DFT results

non-crystalline In–Ga–Zn oxide with [In]:[Ga]:[Zn] = 1:2:1, In atom (with a share of the trapped electrons; neighbours O at 2.19, 2.25, 2.25, 2.28 and 2.31 Å; nearest metal Ga at 2.76 Å; 1.67 Å from the defect) at an O vacancy (charge 0; the missing O was bonded to 1 In, 2 Ga and 1 Zn; nearest metals Ga at 1.6 Å, In at 1.7 Å, Ga at 2.5 Å, Zn at 2.6 Å and In at 3.8 Å) by DFT-r2SCAN (remark: a learned potential made the glass) → gain ΔN_s in sphere-integrated s-state occupation, referenced to the same atom in the defect-free system 0.08
monoclinic (P21/c) HfO2 with Mg on 3.12% of the cation sites and compensating vacancies on 1.56% of the O sites, clamped to the polar phase's (001) plane at -2% biaxial strain, in its own lowest orientation, one quasi-random Hf31MgO63 cell by DFT-r2SCAN (remark: not checked against measurements) → shortest edge length of the pseudo-cubic unit cell 4.927 Å, pseudocubic lattice parameter b_pc, with a_pc ≤ b_pc ≤ c_pc 5.134 Å, long-axis lattice parameter of the pseudocubic cell 5.361 Å